DFT results

Task: estimate the HSE06 result for a film with its surfaces parallel to the (001) planes of V<sub>2</sub>W<sub>5</sub> (slab thickness ca. 14 Å, Miller indices {310} referred to the underlying cubic lattice).
Answer: computed E<sub>g</sub> 0.00 eV

Q: What does HSEsol give for ordered Mg<sub>0.5</sub>Zn<sub>0.5</sub>Se(100) in Pmn2<sub>1</sub>, orthorhombic (film 10.2 angstroms in thickness)?
A: The computed E<sub>g</sub> is 3.16 eV.

Q: What does HSE06 give for Mg<sub>2</sub>ZnN<sub>2</sub> in C2/m, monoclinic?
A: The computed E<sub>g</sub> is 1.72 eV.

Q: What does HSE06+D3(BJ) give for Zr<sub>2</sub>TaTe<sub>6</sub> in C2/m, monoclinic?
A: The computed E<sub>g</sub> is 0.00 eV.